Simulation summary

crystal & symmetry & case & theory & κ_L along a in a single 100 nm grain [W m-1 K-1] & κ_L ∥ b (within one 100 nm grain) [W m-1 K-1] & intragrain lattice thermal conductivity along c for a grain size of 100 nm [W m-1 K-1] \\
\hline
SrGeOSe2 & P212121 & at 600 K & DFT-r2SCAN & 0.76 & 0.47 & 0.47 \\